Calculated properties

MgO, Ni replacing Mg (Ni_{Mg}), charge +1, spin 1/2, about D4h symmetry, nucleus: Mg with 6 O at 2.08 to 2.11 Å, 4.23 Å from the atom with the most spin, mean of 2 alike / DD-PBE0 on HSE06 geometries / quadrupole coupling eQVzz/h of ²⁵Mg 0.17 MHz / net spin on the atom (in its Voronoi cell) 0.005 electrons